DFT results

According to transition-state theory on optB88-vdW//r²SCAN+rVV10, the reaction [C2H2N3]* + HfCp(NMe2)3 → NMe2* + [C2H2N3]Hf(C5H5)(NMe2)2 (HfCp(NMe2)3 = (cyclopentadienyl)tris(dimethylamido)hafnium) at a full inhibitor layer of 1,2,4-triazole (bound by triazole + OH* → C2H2N3* + H2O; 3.4 per nm²) on amorphous SiO₂ with 4.1 OH/nm² (1.45 nm² periodic slab, gas held at 10 Pa) (remark: not checked against measurements; a higher saddle may lie on the way; an unconfirmed saddle; one patch of a glass that a learned potential made; the by-product is still bonded; the separated products may be too high; the slab has a lower form; with estimated vibrations) has a log10 of the site-normalised net rate (s⁻¹) at 150 °C, parallel reactions not considered of 3.8, a log10 of the site-normalised net rate (s⁻¹) at 250 °C, parallel reactions not considered of 2.5 and a log10 of the site-normalised net rate (s⁻¹) at 350 °C, parallel reactions not considered of 1.4.